Simulation summary

compound & symmetry & theory & result \\
\hline
TiCr$_{2}$Ni$_{9}$ & P4/mmm & r2SCAN & quadrupole coupling size (Cr) 0.201 MHz; highest NQR line (Cr) 0.101 MHz \\
KSbF6 & Ia-3 & r2SCAN & quadrupole coupling size (Sb) 11.4 MHz; highest NQR line (Sb) 3.43 MHz; field gradient Vzz (F) 15.4 ×10²¹ V/m²; field gradient's asymmetry (F) 0.04 \\
NaInTe2 & I4/mcm & r2SCAN+rVV10 & quadrupole coupling size (In) 35.7 MHz; highest NQR line (In) 5.96 MHz; field gradient Vzz (Te) -34.4 ×10²¹ V/m²; field gradient's asymmetry (Te) 0.30 \\
Mn$_{3}$GaC & Pm$\bar{3}$m & r2SCAN & quadrupole coupling size (Ga) 5.95 MHz; highest NQR line (Ga) 2.98 MHz; field gradient Vzz (C) -0.52 ×10²¹ V/m²; field gradient's asymmetry (C) 0.00 \\
BaPd$_{2}$PtIn$_{4}$ & R$\bar{3}$m & r2SCAN & quadrupole coupling size (Pd) 14.2 MHz; highest NQR line (Pd) 4.26 MHz \\
ZrNiP & P$\bar{6}$m2 & r2SCAN & quadrupole coupling size (Ni) 2.42 MHz; highest NQR line (Ni) 1.21 MHz; field gradient Vzz (P) 0.71 ×10²¹ V/m²; field gradient's asymmetry (P) 0.00 \\
SrBi2Nb2O9 & Cmc21 & r2SCAN & quadrupole coupling size (Bi) 493 MHz; highest NQR line (Bi) 80.8 MHz; field gradient Vzz (Nb) -6.01 ×10²¹ V/m²; field gradient's asymmetry (Nb) 0.89; quadrupole coupling size (Nb) 46.5 MHz; highest NQR line (Nb) 7.23 MHz \\
KVOF$_{4}$ & P2$_{1}$/c & r2SCAN & quadrupole coupling size (V) 2.17 MHz; highest NQR line (V) 0.448 MHz; field gradient Vzz (O) 1.18 ×10²¹ V/m²; field gradient's asymmetry (O) 0.83; quadrupole coupling size (O) 0.732 MHz; highest NQR line (O) 0.199 MHz \\
NaCoVSe$_{3}$ & P2$_{1}$/m & r2SCAN & quadrupole coupling size (Co) 35.8 MHz; highest NQR line (Co) 7.07 MHz; field gradient Vzz (V) -5.43 ×10²¹ V/m²; field gradient's asymmetry (V) 0.50; quadrupole coupling size (V) 6.82 MHz; highest NQR line (V) 1.42 MHz \\
SrPdGa$_{3}$ & I4mm & r2SCAN & quadrupole coupling size (Pd) 30.1 MHz; highest NQR line (Pd) 9.03 MHz \\
Sr$_{2}$MgH$_{6}$ & P$\bar{3}$m1 & r2SCAN & quadrupole coupling size (Mg) 4.31 MHz; highest NQR line (Mg) 1.29 MHz; field gradient Vzz (H) 0.31 ×10²¹ V/m²; field gradient's asymmetry (H) 0.07; quadrupole coupling size (H) 0.021 MHz; highest NQR line (H) 0.016 MHz \\
Ti$_{3}$Ni$_{2}$Cu$_{3}$ & P$\bar{6}$2m & r2SCAN & quadrupole coupling size (Ni) 19.7 MHz; highest NQR line (Ni) 9.83 MHz; field gradient Vzz (Cu) 4.88 ×10²¹ V/m²; field gradient's asymmetry (Cu) 0.47; quadrupole coupling size (Cu) 26.0 MHz; highest NQR line (Cu) 13.4 MHz \\
MgAu$_{7}$Al$_{2}$ & I4/mmm & r2SCAN & quadrupole coupling size (Al) 2.74 MHz; highest NQR line (Al) 0.823 MHz \\
Rb$_{2}$Cu$_{3}$NiF$_{12}$ & C2 & r2SCAN+U & quadrupole coupling size (Ni) 5.69 MHz; highest NQR line (Ni) 2.94 MHz \\
MnFe$_{4}$Ga & P$\bar{1}$ & r2SCAN & quadrupole coupling size (Ga) 4.83 MHz; highest NQR line (Ga) 2.57 MHz \\
LaMgCu & P-62m & r2SCAN & quadrupole coupling size (Mg) 1.37 MHz; highest NQR line (Mg) 0.389 MHz \\
LaRu$_{2}$SiP & I4mm & r2SCAN & quadrupole coupling size (Ru) 29.5 MHz; highest NQR line (Ru) 8.71 MHz; field gradient Vzz (Si) 3.89 ×10²¹ V/m²; field gradient's asymmetry (Si) 0.00; field gradient Vzz (P) 3.32 ×10²¹ V/m²; field gradient's asymmetry (P) 0.00 \\
InHF & C2/m & r2SCAN+rVV10 & quadrupole coupling size (H) 0.214 MHz; highest NQR line (H) 0.160 MHz; field gradient Vzz (F) -4.27 ×10²¹ V/m²; field gradient's asymmetry (F) 0.68 \\
BaLaAuSe$_{2}$S & Cmcm & r2SCAN+rVV10 & quadrupole coupling size (S) 13.0 MHz; highest NQR line (S) 7.46 MHz \\
Nb$_{2}$Rh$_{3}$Zn & P4/mmm & r2SCAN & quadrupole coupling size (Zn) 1.19 MHz; highest NQR line (Zn) 0.357 MHz \\
Rb$_{2}$KBP$_{2}$ & C2/c & r2SCAN+rVV10 & quadrupole coupling size (K) 1.80 MHz; highest NQR line (K) 0.998 MHz; field gradient Vzz (B) -2.93 ×10²¹ V/m²; field gradient's asymmetry (B) 0.01; quadrupole coupling size (B) 2.87 MHz; highest NQR line (B) 1.44 MHz \\
Ca$_{2}$Zn$_{4}$GaGe$_{3}$ & P$\bar{4}$m2 & r2SCAN & quadrupole coupling size (Ga) 37.6 MHz; highest NQR line (Ga) 18.8 MHz \\
CuCoAs$_{2}$O$_{7}$ & P1 & r2SCAN+U & quadrupole coupling size (Co) 98.1 MHz; highest NQR line (Co) 20.9 MHz \\
RbBa$_{2}$TeO$_{6}$ & P2$_{1}$/c & r2SCAN & quadrupole coupling size (Ba) 41.4 MHz; highest NQR line (Ba) 21.4 MHz; field gradient Vzz (Te) -5.25 ×10²¹ V/m²; field gradient's asymmetry (Te) 0.76 \\
Sc$_{2}$NbPd$_{9}$ & P4/mmm & r2SCAN & quadrupole coupling size (Nb) 9.85 MHz; highest NQR line (Nb) 1.64 MHz \\
Zr$_{4}$ZnAs & P4/mcc & r2SCAN & quadrupole coupling size (Zn) 7.16 MHz; highest NQR line (Zn) 2.15 MHz; field gradient Vzz (As) 18.2 ×10²¹ V/m²; field gradient's asymmetry (As) 0.00; quadrupole coupling size (As) 137 MHz; highest NQR line (As) 68.6 MHz \\
Fr$_{6}$Po$_{2}$O & P$\bar{3}$m1 & r2SCAN+rVV10 & quadrupole coupling size (O) 0.769 MHz; highest NQR line (O) 0.231 MHz \\
Au$_{3}$K$_{2}$RbAs$_{2}$ & R$\bar{3}$m & r2SCAN+rVV10 & quadrupole coupling size (K) 1.19 MHz; highest NQR line (K) 0.596 MHz; field gradient Vzz (As) 1.00 ×10²¹ V/m²; field gradient's asymmetry (As) 0.00; quadrupole coupling size (As) 7.53 MHz; highest NQR line (As) 3.77 MHz \\
Mg2Pd2Bi & P4/mbm & r2SCAN & quadrupole coupling size (Pd) 28.9 MHz; highest NQR line (Pd) 8.53 MHz; field gradient Vzz (Bi) 22.3 ×10²¹ V/m²; field gradient's asymmetry (Bi) 0.00; quadrupole coupling size (Bi) 228 MHz; highest NQR line (Bi) 38.0 MHz \\
CaZr(BO$_{3}$)$_{2}$ (calcium zirconium borate) & R$\bar{3}$ & r2SCAN & quadrupole coupling size (Zr) 14.5 MHz; highest NQR line (Zr) 4.36 MHz; field gradient Vzz (B) 2.73 ×10²¹ V/m²; field gradient's asymmetry (B) 0.00; quadrupole coupling size (B) 2.68 MHz; highest NQR line (B) 1.34 MHz \\
CsRbNbF$_{6}$ & P$\bar{3}$1c & r2SCAN & quadrupole coupling size (Rb) 13.5 MHz; highest NQR line (Rb) 6.74 MHz; field gradient Vzz (Nb) -9.59 ×10²¹ V/m²; field gradient's asymmetry (Nb) 0.00; quadrupole coupling size (Nb) 74.2 MHz; highest NQR line (Nb) 12.4 MHz \\
Ra$_{2}$ScO$_{3}$Cl & P4/nmm & r2SCAN & quadrupole coupling size (Cl) 3.43 MHz; highest NQR line (Cl) 1.71 MHz \\